According to PET-MAD-S 1.6+D3(BJ) (machine-learned potential), sphalerite (ZnS) has a maximum phonon frequency at Γ (simulation cell) of 329.6 cm⁻¹.

According to LDA, zinc-blende SiGe (F-43m) has a maximum phonon frequency at Γ (simulation cell) of 414.3 cm⁻¹ and a mixing enthalpy (reference states: Ge and Si, both in space group Fd-3m) of 21.83 meV atom⁻¹.

According to GGA-PBE, an ultrathin sheet of Pb2Pt2S3Se5 has a maximum phonon frequency at Γ (simulation cell) of 308.1 cm⁻¹.

According to GGA-PBE, SnGe3O8 (P2/m) has a maximum phonon frequency at Γ (simulation cell) of 764.7 cm⁻¹.

According to PET-OMat-S+D3(BJ) (machine-learned potential), Hf2Sn3S5Se5 (P3m1) has a maximum phonon frequency at Γ (simulation cell) of 329.2 cm⁻¹.

According to GFN1-xTB (tight binding), luzonite-type InGa3N4 has a maximum phonon frequency at Γ (simulation cell) of 464.3 cm⁻¹ and an energy of mixing ΔE_mix (reference states: GaN and InN, both in space group F-43m) of -50.88 meV atom⁻¹.

According to r²SCAN, CuAu-ordered InGaSb2 has a maximum phonon frequency at Γ (simulation cell) of 200.1 cm⁻¹ and an energy of mixing ΔE_mix (reference states: InSb and GaSb, both in space group F-43m) of 18.83 meV atom⁻¹.

According to r²SCAN, SnSi2GeO8 (P1) has a maximum phonon frequency at Γ (simulation cell) of 1152 cm⁻¹ and an energy of mixing ΔE_mix (reference states: SnSi3O8 and SnGe3O8, both in space group C2) of 2.208 meV atom⁻¹.